Simulation summary

## Cr (space group Im-3m), (110) surface, 6.0 Å film
optB88-vdW results
remark: doubtful
WF: 5.11 eV
measured: Cr (Im-3m): work function = 4.6 eV (clean surface)

## RuFe2Ni3 (space group P4/mmm), (110) surface, 7.1 Å film
DFT (PBEsol) results
WF: 4.81 eV

## TiTaRuCo (space group P4mm), (110) surface, 4.4 Å film
DFT (PBE) results
WF: 4.28 eV

## Al (space group Fm-3m), (311) surface, 10.9 Å film
DFT (PBEsol) results
WF: 4.30 eV
measured: Al (Fm-3m): work function = 4.28 eV (clean metal electrode)

## cubic magnesium stannide (110) surface, d_slab = 7.1 Å
DFT-LDA results
WF: 4.31 eV

## orthorhombic AgCuAl2 (100) surface (space group Imm2), d_slab = 4.4 Å
DFT (PBE) results
WF: 4.40 eV

## rhombohedral HfTaSi2 (11-20) surface (space group R-3m), d_slab = 7.3 Å
DFT (PBEsol) results
WF: 4.49 eV

## hexagonal La3Sc (0001) surface (space group P63/mmc), d_slab = 5.7 Å
DFT-LDA results
WF: 3.64 eV